Computed values

crystal	symmetry	case	functional	remark	result
B-ditantalum pentoxide	-	Co<sub>Ta</sub>	r2SCAN with HSE06 band edges	less sure for a partly filled d or f shell; an unsure finite-size correction; the host's gap is unsure; this method missed its lab check	E(5+/3+) - E<sub>VBM</sub> 0.83 eV; E<sub>CBM</sub> - E(5+/3+) 3.91 eV
CH<sub>3</sub>CHCHC(CH<sub>3</sub>)O adsorbate on Al/Cu-terminated θ-phase CuAl<sub>2</sub>(101)	-	-	detailed balance with unit sticking on r2SCAN+rVV10//rev-vdW-DF2	the same calculation in rev-vdW-DF2 missed its lab check on binding energies	lg(k<sub>des</sub>/s⁻¹) at T = 200 °C -3.9; lg(k<sub>des</sub>/s⁻¹) at T = 300 °C 0.0; lg(k<sub>des</sub>/s⁻¹) at T = 400 °C 2.7
Si-O bond breaking by H2O in the water-solvated Si(OSiH<sub>3</sub>)F<sub>2</sub>-OSiH<sub>3</sub> cluster model of SiO<sub>2</sub>	-	no further explicit waters, etchant at 1 mol/L, direct path with no adduct	ωB97M-V/SMD//B3LYP-D4	this method missed its lab check	Gibbs energy of activation at 25 °C taken as the largest increase from the reactants or any preceding minimum 126.0 kJ/mol; log10 of the pseudo-first-order Eyring rate constant per bond in s⁻¹ at 25 °C in pure water -9.3
Zr at the Σ9 (221)[1-10] symmetric tilt grain boundary in fcc Rh	-	substituting for Rh 0.6 Å from the boundary plane, one solute atom per 0.87 nm²	DFT-r2SCAN	this method missed its lab check	E<sub>seg</sub> relative to a substitutional site in bulk Rh (negative if bound) 0.23 eV
Ru(CH2CHCH2)2(cod) adsorbed on Ru(0001) precovered with 1.9 CH2CHCH2 per nm²	-	1.59 nm² cell, cod: 1,5-cyclooctadiene	optB88-vdW//rev-vdW-DF2	the same calculation in rev-vdW-DF2 missed its lab check on clean surfaces	adsorption energy E<sub>ads</sub> (negative = bound) -1.36 eV
GaN(10-10) with each surface Ga terminated by one F and each surface N by one H	-	etch step *GaF + *NH + HF(g) + HF(g) → *GaF-F + *NH-H + HF(g) (HF splitting its H-F bond over GaF and NH, with a second HF as the proton's relay), periodic slab with a lateral area of 0.99 nm²	RPBE//r2SCAN+rVV10	not checked against measurements; a higher saddle may lie on the way; a lower path may exist; the saddle covers only a later part of the step; the saddle covers only part of the step	energy barrier for the back reaction from the adsorbed product complex 0.34 eV
Al on Ga's site with added H near the interface of amorphous SiO2 on β-Ga2O3(-201)	-	2.5 Å into the β-Ga2O3 from interface 1	DFT-HSE06	one site in one model; not checked against measurements	E<sub>bind</sub> of H (isolated-atom reference, positive = stable against loss of the atom), same charge +1 with and without the atom 4.76 eV; binding energy (positive if bound) relative to a free H atom (Fermi level at mid-gap of β-Ga2O3) 3.48 eV; binding energy (positive if bound) relative to a free H atom (Fermi level at the CBM of β-Ga2O3) 1.38 eV
GaAlAs2 (P-4m2) with Si on 3.12% of the As sites (6.8×10²⁰ cm⁻³)	-	ordered alloy, periodic array of neutral dopants, at the undoped r2SCAN lattice, no spin-orbit coupling	TASK on r2SCAN geometries	the same calculation in HSE06 missed its lab check	hole optical effective mass 0.504 m_0; bare plasma frequency ω<sub>p</sub> 1.37 eV
alpha-quartz SiO2	P3221	Al on Si's site next to a vacancy of O, net spin 1 μB at charge 0 and 0 μB at charge -1	HSE06 + one-dimensional multiphonon theory	one charge is never the lowest (negative U); other routes probably dominate; depends on where the coupling is taken; such values missed their lab check badly, and real capture can be far faster	hole-capture cross section of the -1 charge state at 300 K, direct multiphonon process 1.6e-18 cm²; hole-capture cross section of the -1 charge state at 150 K, direct multiphonon process 1.6e-18 cm²; hole-capture cross section of the -1 charge state at 450 K, direct multiphonon process 2.8e-18 cm²; C<sub>p</sub> (300 K, direct multiphonon capture, defect charge q = -1 before capture) 9e-12 cm³/s; activation energy of the hole capture cross section near 300 K for charge state -1 0.02 eV
layered hexagonal (held flat) GaN with In on 8.33% of the cation sites	-	clamped to the wurtzite phase's (0001) plane at +2% biaxial strain, one quasi-random Ga44In4N48 cell	r2SCAN+rVV10	-	mean atomic charge of Ga from Bader analysis 1.70 e; mean atomic charge of In from Bader analysis 1.65 e; mean atomic charge of N from Bader analysis -1.70 e
a-In-Ga-O (cation ratio In:Ga = 1:2)	-	Ga atom (bonded to 4 O; 3.51 Å from the defect) at interstitial H (charge +1; as a hydroxyl; nearest metals Ga at 2.3 Å, In at 2.7 Å, Ga at 3.1 Å, In at 3.3 Å and Ga at 3.3 Å)	HSE06 on r2SCAN geometries	such values missed their lab check; a learned potential made the glass	⁷¹Ga quadrupole coupling C_Q (eQV_zz/h) -11.8 MHz
ordered Hf<sub>0.5</sub>Zr<sub>0.5</sub>O<sub>2</sub>	Pc, No. 7	nearest-neighbor Y<sub>Zr</sub>–H<sub>i</sub> pair, N↑ − N↓ equivalent to 0 μB at q = 0 and 1 μB at q = -1	HISS	one charge is never the lowest (negative U); from an extrapolated curve; such barriers missed their lab check, and real ones can be far lower	ΔE<sub>b</sub> for electron capture, q = 0 (classical, from potential energy curves along the configuration coordinate) 0.13 eV; ΔE<sub>b</sub> for e⁻ capture (Marcus), initial charge state 0 0.14 eV
pristine (1-102) face of the α polymorph of Al<sub>2</sub>O<sub>3</sub>	-	ordered monolayer of the carboxylic acid C19H38O2 (R-COOH → RCOO* + H*, R = octadecyl, H* on a surface anion)	BEEF-vdW on rev-vdW-DF2 geometries	not checked against measurements; a small difference, which magnifies errors	reaction energy ΔE<sub>r</sub> per molecule inserted into the monolayer (from 2.74 to 4.11 molecules/nm², negative if downhill) -3.7 eV
a parallel bilayer of MoGe2N4 in AbBcBbA BcCaCcB stacking	-	sites lettered from the bottom, anions in capitals	optB86b-vdW	not checked against measurements	VBM relative to the vacuum level above -5.552 eV; CBM vs. vacuum (top surface) -4.698 eV
4H-SiC	P63mc	Mg on Si's site next to Mg on Si's site, 4H polytype, charge +1, spin 5/2, on the hexagonal site of Si and the quasi-cubic site of Si, about Cs symmetry, nucleus: Si with 4 C at 1.84 to 1.88 Å, 3.89 Å from the atom with the most spin, mean of 2 alike	r2SCAN on HSE06 geometries	-	spin density integrated over the atom's Voronoi cell 0.004 electrons
amorphous In-Ga-Zn oxide (In:Ga:Zn = 2:1:3)	-	O atom (neighbours Ga at 1.89 Å (which has 4 O), Zn at 1.96 Å (4 O), Zn at 2.07 Å (4 O), In at 2.38 Å (3 O); 3.18 Å from the defect) at an O vacancy (charge 0; the missing O was bonded to 2 In and 2 Zn; nearest metals In at 1.6 Å, Zn at 1.8 Å, In at 2.3 Å, Zn at 2.5 Å and Zn at 3.4 Å), 1 eV broadening, energy scale calibrated to ZnO's measured peak	LAK with a full core hole on r2SCAN geometries	not checked against measurements; a learned potential made the glass	O K-edge XAS peak cross-section (1st of 4 peaks) 1.12 Mb; maximum cross-section σ<sub>max</sub> of O K-edge absorption peak 2 of 4 0.60 Mb; O K-edge XANES intensity at the top of peak 3 of 4 (as a cross section) 0.39 Mb; σ<sub>abs</sub> at the 4th of 4 O K-edge maxima 0.42 Mb
NiAl (nickel monoaluminide)	Pm-3m, No. 221	Nb<sub>Ni</sub>	RPBE on r2SCAN geometries	not checked against measurements	solution energy of Nb relative to bulk Nb and bulk Ni 2.39 eV
stibnite Sb2S3	Pnma	interstitial Na	r2SCAN+rVV10	-	r<sub>min</sub>(Na–S), charge state q = +1 2.71 Å
pristine bixbyite Y<sub>2</sub>O<sub>3</sub>(111) surface	-	ligand transfer O* + MoF6 → O-MoF5* + F*, which hands F to a top Y atom (originally bonded to 5 O), lateral cell area of 1.94 nm²	rev-vdW-DF2//r2SCAN+rVV10	not checked against measurements	E<sub>ads</sub> of the reactant prior to reaction (more negative = stronger binding) -2.83 eV
CH<sub>3</sub>C(C)(CH<sub>2</sub>)NH<sub>2</sub> on Pt(111)	-	-	rev-vdW-DF2	-	shortest C–Pt bond length between adsorbate and surface 1.95 Å; shortest N–Pt bond length between adsorbate and surface 2.21 Å; r<sub>max</sub>(C–C), adsorbate-internal bonds 1.54 Å; carbon–nitrogen bond length in the adsorbate 1.52 Å
amorphous carbon-doped silicon oxide (SiCOH) with a methyl/Si molar ratio of one third (represented by Si<sub>30</sub>C<sub>10</sub>O<sub>55</sub>H<sub>30</sub>)	-	reaction Si-O + CH3OH → Si-OCH3 + H-O of one molecule with one Si-O bond, at the bond site of the lowest-energy saddle point identified	PBE0-D3(BJ) on r2SCAN+rVV10 geometries	barely checked against measurements; the glass is a bond-switching model; probably about 0.2 eV too low, to judge by coupled cluster on molecules	activation barrier ΔE‡ referenced to the molecule's most stable precursor state at the bond 0.91 eV
zb-Zn<sub>0.67</sub>Mg<sub>0.33</sub>O supercell with Li substituted at 4.17% of the cation positions and 2.08% of the O positions emptied to compensate	-	cell and ions relaxed to zero stress, single Zn<sub>30</sub>Mg<sub>16</sub>Li<sub>2</sub>O<sub>47</sub> SQS cell	DFT-r2SCAN	not checked against measurements	a 4.558 Å
SiO<sub>2</sub> (amorphous, Si:OH = 6:1, model formula Si<sub>36</sub>O<sub>75</sub>H<sub>6</sub>)	-	reaction Si-OH + HBr → Si-Br + H2O of one molecule with one Si-OH bond, for one reaction site picked to give a low-energy transition state, where O joining 1 H and 1 Si at 125° is displaced from Si bonded to 4 O, breaking a 1.61 Å bond	PBE0-D3(BJ) on r2SCAN+rVV10 geometries	barely checked against measurements; the glass is a bond-switching model; probably about 0.2 eV too low, to judge by coupled cluster on molecules; the highest of 2 saddles	transition-state energy relative to the gas-phase molecule and pristine glass 0.57 eV; activation barrier ΔE‡ referenced to the molecule's most stable precursor state at the bond 0.74 eV
Si0.5Ge0.5(100), with OH on each dimer's Si and H on its Ge, on alternate sides of the row	-	band of the Ge-H stretch of GeH bonded to three Si (one mode per cell) at the reacting site after the step O-H* + HfCl4 → O-HfCl3* + HCl, 1.2 nm² cell	rev-vdW-DF2	one random arrangement of the alloy; the product may have lower forms	average bond length for the stretching mode 1.550 Å
a-Ga-Zn-O (cation ratio Ga:Zn = 5:1)	-	O atom (bonded to 2 Ga and 1 Zn; 3.24 Å from the defect) at an O vacancy with one H 2.8 Å away (charge -1; as H on metal; the missing O was bonded to 3 Ga; the metals nearest to the vacant site are Ga at 1.5 Å, Ga at 1.6 Å, Ga at 2.3 Å, Ga at 2.9 Å and Ga at 3.1 Å)	LAK on r2SCAN geometries	such values missed their lab check; a learned potential made the glass; metals trap two of the electrons	C_Q (e²qQ/h) of ¹⁷O 4.39 MHz
clean Si(001)-(2×1) with a top layer of As	-	reaction Ga (adatom) + As (top layer) → Ga (top layer) + As (adatom) (an adatom's exchange into the top layer), 2.36 nm² slab cell	RPBE//r2SCAN+rVV10	not checked against measurements	ΔE‡ 1.51 eV; reverse activation energy 1.17 eV
the gas-phase reaction MoCl5 + Si(OH)(NH2)3 → Mo(OSi(NH2)3)Cl4 + HCl	-	second reactant: a molecular model of a silanol on nitride; surface modeled: silicon nitride	transition-state theory with Eckart tunneling on PBE0-D3(BJ)//ωB97X-D3(BJ)	not checked against measurements; another of the model's groups binds in the highest saddle, which may lie too low; overstated, as the saddle lies below the reactants	base-10 logarithm of the limiting high-pressure rate constant k<sub>∞</sub> in cm³ molecule⁻¹ s⁻¹ at 100 °C -12.5; base-10 logarithm of the limiting high-pressure rate constant k<sub>∞</sub> in cm³ molecule⁻¹ s⁻¹ at 200 °C -13.5
one Al adatom on the Cu(100) surface biaxially compressed by 1.5%	-	-	transition-state theory on RPBE with r2SCAN+rVV10's prefactor	not checked against measurements	rate constant k<sub>hop</sub>(25 °C) per path, easiest direction 56000 s⁻¹; rate constant k<sub>hop</sub>(100 °C) per path, easiest direction 2.3e+06 s⁻¹; rate constant k<sub>hop</sub>(250 °C) per path, easiest direction 1.6e+08 s⁻¹; rate constant k<sub>hop</sub>(400 °C) per path, easiest direction 1.7e+09 s⁻¹
zinc-blende GaP	F-43m	Mg on Ga's site next to O on P's site, charge -1, spin 1/2, about Cs symmetry, nucleus: Ga with 4 P at 2.35 to 2.36 Å, 3.87 Å from the atom with the most spin, mean of 2 alike	DFT-HSE06	the isotropic part lacks core polarization	smallest-magnitude principal value of the ⁶⁹Ga hyperfine tensor 133 MHz; gallium-69 hyperfine parameter along the principal axis of second-strongest coupling 136 MHz; largest-magnitude principal value of the ⁶⁹Ga hyperfine tensor 153 MHz
rutile germanium(IV) oxide	P4<sub>2</sub>/mnm, No. 136	substitutional vanadium impurity at the Ge site, charge 0, spin 1/2, about D2h symmetry, nucleus: O with 3 Ge at 1.87 to 1.92 Å, 3.45 Å from the atom with the most spin, mean of 4 alike	DD-PBE0 on HSE06 geometries	-	isotropic hyperfine parameter a for ¹⁷O -2.25 MHz; ¹⁷O anisotropic hfi parameter (A∥ − a)/2 -0.50 MHz; C<sub>Q</sub>(¹⁷O) 8.00 MHz; spin density integrated over the atom's Voronoi cell 0.002 electrons
Ga<sub>2</sub>O<sub>3</sub> in the amorphous phase	-	O atom (bonded to 3 Ga; 2.85 Å from the defect) at interstitial H (charge -1; as a hydroxyl; nearest metals Ga at 2.4 Å, Ga at 2.6 Å, Ga at 2.6 Å, Ga at 2.7 Å and Ga at 2.8 Å)	HSE06 on r2SCAN geometries	such values missed their lab check; a learned potential made the glass; metals trap two of the electrons; includes a lasting rearrangement of the glass	C_Q (e²qQ/h) of ¹⁷O 5.19 MHz
RuTi	Pm-3m	Nb migration by the vacancy mechanism, on Ti's site, paired with a vacancy of Ti	DFT-r2SCAN	not checked against measurements	impurity–vacancy binding energy (positive if attractive) 0.25 eV